Computed values

Task: estimate the hybrid DFT (HSE06) result for the B-F pair (B_Mg–F_O) in magnesium oxide (charge -1, spin 1/2, about Cs symmetry, nucleus: O with 5 Mg at 1.98 to 2.06 Å, 3.24 Å from the atom with the most spin).
Answer: atomic p spin population ρp (PAW sphere) 0.005 electrons

Q: What does LAK on r2SCAN geometries give for a Ga atom (bonded to 4 O; 3.61 Å from the defect) at an O vacancy (charge +2; the missing O was bonded to 2 Ga and 1 Zn; nearest metals Zn at 2.1 Å, Ga at 2.4 Å, Ga at 2.6 Å, Ga at 2.9 Å and Ga at 3.2 Å) in amorphous gallium-zinc oxide (5:1 Ga:Zn) (remark: such values missed their lab check; a learned potential made the glass)?
A: The ⁷¹Ga C_Q is 6.6 MHz.

Task: estimate the result of a mean-field microkinetic model on rev-vdW-DF2 (worse than guessing on published processes) for a thermal ALD recipe for NiAl that doses Ni(Me-amd)2 and then Al(C₂H₅)₃ onto the Al-terminated NiAl(100) substrate (doses: 10 Pa for 2 s then 100 Pa for 10 s, with 5 s purges, Me-amd: N,N'-dimethylacetamidinate) (remark: this model missed its lab check; growth from the precursor alone may be false; the precursor already loosens a ligand as it lands; the model has no sink for the precursor's carbon, so any that stays limits growth; by-products leave only because the model's crowding weakens their binding; growth, off the film's composition, with solid C favoured; the co-reactant alone keeps depositing its own metal; not yet steady).
Answer: net Al atom uptake per ALD cycle at 400 °C 4.5 atoms/nm² and net Ni atom uptake per ALD cycle at 400 °C 1.8 atoms/nm²

Task: estimate the r2SCAN with a full core hole result for an O atom (neighbours Ga at 1.80 Å (which has 4 O), Zn at 1.90 Å (4 O), Zn at 1.93 Å (4 O)) in amorphous mixed oxide of indium, gallium and zinc in the atomic proportions 1:2:1 (no defects, quench #6, broadening = 1 eV, energy calibrated to expt. ZnO peak) (remark: not checked against measurements; a learned potential made the glass).
Answer: absolute height of the 1st of 2 peaks in the oxygen K-edge absorption spectrum 1.21 Mb and O K-edge XANES peak height (absolute cross section, 2nd of 2 peaks) 0.92 Mb

Task: estimate the HSE06 ΔSCF on r2SCAN+rVV10 geometries result for a C atom (in C3H7AlO; bonded to H, O and 2 C) of the adsorbed product of the step O-H* + O-AlMe(OiPr)* → (O)2Al(OiPr)* + CH4 (earlier: AlMe2(OiPr) monomer binds at O-H and loses Me as CH4) on hydroxylated α-Al₂O₃(0001) termination with 15.3 μ-OH/nm² (surface coverage 0.73 nm⁻²) (remark: not checked against measurements; the product may have lower forms).
Answer: C 1s binding energy shift relative to C bonded to H, O and 2 C in gas-phase AlMe2(OiPr) -1.68 eV

Task: estimate the LAK on r2SCAN geometries result for a Zn atom (bonded to 4 O; 3.87 Å from the defect) at interstitial H (charge +1; as a hydroxyl; nearest metals In at 2.7 Å, In at 2.8 Å, Zn at 2.9 Å, Zn at 2.9 Å and Ga at 3.1 Å) in amorphous mixed oxide of indium, gallium and zinc in the atomic proportions 1:1:2 (remark: such values missed their lab check; a learned potential made the glass).
Answer: electric quadrupole interaction constant C_Q(⁶⁷Zn) 22.6 MHz

Q: What does ωB97M-V//r2SCAN+rVV10 give for the reaction Ga* + DME(g) → Ga(DME)* (DME = 1,2-dimethoxyethane) at a top Ga atom (originally bonded to 5 F) on GaF₃(01-12) surface at its five-coordinated site (2.01 nm² slab cell) (remark: not checked against measurements)?
A: The reaction energy of the ligand's uptake is -2.12 eV.

Task: estimate the r2SCAN+rVV10//rev-vdW-DF2 result for the reaction Si3H8* → SiH3SiHSiH3* + H* on Si-terminated Mo3Si(110) precovered with 14.8 F per nm² (1.35 nm² cell) (remark: the same calculation in rev-vdW-DF2 missed its lab check on clean surfaces' barriers; the surface itself rearranges; counts from the reactant's rearranged layer; may include a further rebuilding of the surface; it binds differently on the clean surface).
Answer: change in transition-state energy from the clean surface, with both energies relative to the gas 2.35 eV

Q: What does LAK on r2SCAN geometries give for an O atom (bonded to 3 Ga; 2.69 Å from the defect) at interstitial H (charge +1; as a hydroxyl; nearest metals Ga at 2.4 Å, Ga at 2.4 Å, Ga at 3.0 Å, Ga at 3.1 Å and In at 3.4 Å) in amorphous indium-gallium oxide (1:2 In:Ga) (remark: such values missed their lab check; a learned potential made the glass; the sign means little, as η is near 1)?
A: The C_Q (e²qQ/h) of ¹⁷O is -4.17 MHz.

Task: estimate the r2SCAN on HSE06 geometries result for the Al-Si pair (Al_Ge–Si_Ge) in rutile germanium dioxide (charge 0, spin 1/2, about Cs symmetry, nucleus: Ge with 6 O at 1.83 to 2.02 Å, 2.02 Å from the atom with the most spin).
Answer: CQ(⁷³Ge) 21.6 MHz and spin-up minus spin-down electron count in the atom's Voronoi cell -0.007 electrons

Q: What does r2SCAN+rVV10 give for the reaction N-SiH2(SiH3)* + NH3 → N-SiH2(NH2)* + SiH4 (co-reactant's ligand exchange; following N-H* + Si3H8 → N-SiH2(SiH3)* + SiH4; the grafted Si is bonded to one NH of the surface) on β-Si₃N₄(0001) with respective NH₂ and NH surface densities of 6.0 and 6.0 nm⁻² (A_cell = 1.50 nm²)?
A: The TS bond length of the new H-Si bond is 2.53 Å, the TS bond length of the new Si-N bond is 1.86 Å, the saddle-point distance R(N···H) of the bond broken in the reaction is 1.04 Å and the Si-Si distance at the transition state (a bond that the reaction breaks) is 3.06 Å.

Q: What does LAK on r2SCAN geometries give for an O atom (bonded to 4 In; 3.88 Å from the defect) at interstitial H (charge -1; as a hydroxyl; nearest metals Zn at 2.3 Å, In at 2.4 Å, In at 2.5 Å, In at 3.0 Å and In at 3.2 Å) in amorphous mixed oxide of indium, gallium and zinc in the atomic proportions 3:1:1 (remark: such values missed their lab check; a learned potential made the glass; it may ionize in a larger cell; metals trap two of the electrons, and in HSE06 such forms are almost never as stable as charge +1)?
A: The C_Q (e²qQ/h) of ¹⁷O is -2.54 MHz.

Q: What does r2SCAN+rVV10//rev-vdW-DF2 give for MoO2I2 adsorbed on Mo(321) precovered with 7.2 CH3 per nm² (1.11 nm² cell) (remark: the same calculation in rev-vdW-DF2 missed its lab check on clean surfaces; the layer rearranges into a higher form than its reference, and a lower one may exist; the search may have missed a lower arrangement of the layer)?
A: The binding energy to the surface (negative if bound) is -4.22 eV.

Q: What does rev-vdW-DF2 give for the band of the bend of OH bonded to Si (mixed with the Si-O stretch of OH bonded to Si; one mode per cell) at the reacting site before the step O-HfBr3* + H2S → O-HfBr2(SH)* + HBr (earlier: HfBr4 binds at O-H and loses Br as HBr) on α-cristobalite SiO2(101) with 4.9 single silanols per nm² (1.6 nm² cell) (remark: not checked against measurements)?
A: The IR band intensity per simulation cell (electric field along the surface normal) is 44 km/mol.

Task: estimate the hybrid DFT (HSE06) result for an aluminum–nitrogen divacancy (V_Al–V_N) in aluminum nitride (total magnetic moment 1 μB for q = +3 and 0 μB for q = +2, metastable configuration at q = +2) (remark: the spin is unsure; may be a broken-symmetry spin state).
Answer: configuration-coordinate difference ΔQ between the q = +3 and q = +2 equilibrium geometries 1.35 amu^½ Å and largest atomic displacement between the +3 and +2 charge states 0.18 Å

Q: What does rev-vdW-DF2 on r2SCAN+rVV10 geometries give for one Ne atom on free-standing monolayer 1H-MoS2 with two neighbouring S vacancies in the upper face (translocation transition state) (remark: bonds of the sheet break open; new bonds form within the sheet)?
A: The total spin magnetic moment is 0.00 Bohr magnetons.

Q: What does hybrid DFT (HSE06) give for Pt on Ga's site in zinc-blende GaP [F-43m] (with the pure elements as reservoirs) (remark: a hybrid suits this metal reservoir poorly; not checked against measurements)?
A: The E_f(q = -3, EF = E_VBM) is 6.42 eV.

Task: estimate the r2SCAN+rVV10 result for a surface F atom (bonded to Ti, and to Mo of the adsorbate; level with the adsorbate-free surface's top heavy atom) beside reacted MoO2Cl2 (turned into Cl2FMoO2 (with F from the slab, on F and Ti)) on fluorinated anatase TiO₂ (101), terminal F density 5.2 nm⁻², bridging F density 5.2 nm⁻² (surface coverage 0.86 nm⁻²) (remark: other products may be lower).
Answer: bonded F–Ti distance 1.85 Å and F–Mo bond length to the adsorbate 2.38 Å

Task: estimate the HSE06 on r2SCAN geometries result for an O atom (bonded to 1 In, 1 Ga and 1 Zn at 1.85 to 2.11 Å) in amorphous In-Ga-Zn oxide (In:Ga:Zn = 1:3:6) (defect-free, quenched sample 8) (remark: such values missed their lab check; a learned potential made the glass).
Answer: C_Q (e²qQ/h) of ¹⁷O 3.38 MHz

Q: What does HSE06 on r2SCAN+rVV10 geometries give for zinc blende GaN with Zn on 4.17% of the cation sites and Sn on 4.17% of the cation sites (stress-free, one quasi-random Ga44Zn2Sn2N48 cell) (remark: not checked against measurements)?
A: The E − Ewz is 26.3 meV per formula unit.

Task: estimate the rev-vdW-DF2 result for interstitial H in the Rh(100) subsurface (adsorbate density 15.5 H nm⁻² (9/cell), lowest-energy position of the weakest-bound atom for depths from 2.15 to 4.3 Å, remaining adsorbates on the surface) (remark: this method missed its lab check on pure metals).
Answer: E_rel with respect to H_ads 0.57 eV

Task: estimate the ωB97M(2) with measured sublimation enthalpies and rev-vdW-DF2's formation energy of the solid result for the reaction MoH2Cp2(g) + 2 SiHCl3(g) + 3 H2(g) → MoSi2(s) + CpH(g) + 3/2 C2H4(g) + C2H2(g) + 6 HCl(g) (remark: the same calculation in ωB97M-V missed its lab check).
Answer: reaction enthalpy at 298 K 5.11 eV

Q: What does hybrid DFT (HSE06) give for V_Si near the interface of a pseudomorphic Ge film on Si(001) (Δz = 7.5 Å into Si from interface 1, site with coordination 4 (all Si)) (remark: one site in one model; one charge is only metastable; this method missed its lab check)?
A: The ε(-1/-2) − E_VBM, Si is 0.86 eV and the E_CBM(Si) − ε(-1/-2) is 0.27 eV.

Q: What does ωB97M-V//ωB97X-D3(BJ) give for the gas-phase dissociative ionization e⁻ + PMe2(NEtMe) → PMe2 + NEtMe⁺ (rearranged) + 2 e⁻ (remark: not checked against measurements)?
A: The thermodynamic threshold (T = 0 K) is 8.16 eV.